DFT results

According to PBEsol, the (100) surface of Pt2GeSi (Pmn21) (3.6 Å film) has an electronic DOS in a window of about ±0.2 eV centered on the Fermi energy of 0.503 states/eV per atom.
At the r²SCAN level, the (110) surface of CsCl-type RuSi (Pm-3m) (12.3 Å film) shows an electronic DOS in a window of about ±0.2 eV centered on the Fermi energy of 0.272 states/eV per atom.